Computed values

| crystal | symmetry | system | functional | result |
|---|---|---|---|---|
| Ag2La4HgSn | Pmmm | As-for-Sn substitution, 1 out of 4 | SevenNet-l3i5 (machine-learned potential) | energy of substitution -0.9 eV |
| VCoNi2Si5 | Imm2 | (100) facet, slab thickness = 7.6 Å | DFT-r2SCAN | mean nearest-neighbor separation 2.281 Å; vertical distance between the film's topmost and bottommost nuclei 5.922 Å; shortest interatomic contact 2.177 Å |
| Ti3SnO8 | Immm | - | DFT-r2SCAN | conduction-band effective mass 0.93 m_0 |
| YGa2AlN4 | Pmm2 | - | SCAN0 | threshold energy for strong absorption (10 per micrometer) 4.753 eV; optical reflectivity at a wavelength of 589 nm 14.85 %; real refractive index (589 nm) 2.254; Im(ñ) at 589 nm 0.000; real refractive index (193 nm) 2.951; Im(ñ) at 193 nm 0.726 |